HfZrO4 in Pc, titanium on the hafnium site next to hydrogen at an interstitial site (Ti_{Hf}–H_{i}), polar orthorhombic phase, Hf/Zr in alternating (001) planes, q = -3, S = 1, approx. C1 symmetry by DD-PBE0 on HSE06 geometries → net spin on all the H atoms 0.02 electrons, net spin on all the Hf atoms 0.03 electrons, net spin on all the O atoms 0.23 electrons, net spin on all the Ti atoms 1.64 electrons, net spin on all the Zr atoms 0.08 electrons